{"formula": "hexagonal Mg5ZnGa2", "sg": "P63/mmc", "case": "Au incorporated on the Mg sublattice (4-fold site), 1 in 30", "xc": "r²SCAN", "energy of substitution [eV]": -0.75}
{"formula": "Hf4NbN4", "sg": "I4/m", "xc": "MACE-MPA-0 (machine-learned potential)", "K_0 [GPa]": 248}
{"formula": "trigonal CaCuSn", "sg": "P31m", "case": "neutral missing Sn atom, 27-atom cell, from the pure elements", "xc": "GGA-PBEsol", "formation energy [eV]": 2.02}
{"formula": "orthorhombic WCrO4 (010) surface", "sg": "Cmmm", "case": "6.7 Å film", "xc": "HSE03", "remark": "not the ground state; doubtful: this k-mesh is coarse for a metal", "work function [eV]": 5.09}
{"formula": "Zr3PtCu2Al3", "sg": "P31m", "case": "neutral Pt-on-Al antisite, 27-atom cell", "xc": "r²SCAN", "N(E) within ~0.4 eV of E_F [states/eV per atom]": 0.606}
{"formula": "Y2Ru3CoSi4", "sg": "P-4m2", "case": "Fe substituting for Co, 1 in 4", "xc": "BEEF-vdW", "energy of substitution [eV]": 0.38}
{"formula": "hexagonal Mg2FeGa3 (10-10) surface", "sg": "P63/mmc", "case": "9.0 Å film", "xc": "PBEsol+DMFT", "largest lasting magnetic moment of any d shell in the paramagnetic regime [μ_B]": 1.026, "max. instantaneous d moment [μ_B]": 1.964, "quasiparticle mass enhancement 1/Z": 1.937}
{"formula": "rhombohedral Mg3La2Zn3", "sg": "R3m", "xc": "r²SCAN+SOC", "N(E) within ~0.4 eV of E_F [states/eV per atom]": 0.409}
{"formula": "monoclinic Sc3Cu6Ga5", "sg": "C2/m", "case": "neutral missing Sc atom (12-fold site), 28-atom cell", "xc": "SOGGA", "N(E) within ~0.4 eV of E_F [states/eV per atom]": 0.486}
{"formula": "PdRh2Se4", "sg": "I41/amd", "case": "neutral Pd vacancy, 28-atom cell", "xc": "OFR2", "N(E) within ~0.4 eV of E_F [states/eV per atom]": 0.577}
{"formula": "orthorhombic Si2Se", "sg": "Cmcm", "case": "freestanding sheet, 1 layer", "xc": "mTASK", "ionization energy [eV]": 4.96}
{"formula": "1T-TaS2", "case": "Se incorporated on the Ta sublattice, 1 in 9", "xc": "DFT-LDA", "remark": "doubtful: it includes the strain energy of another functional's geometry", "energy of substitution [eV]": 4.04}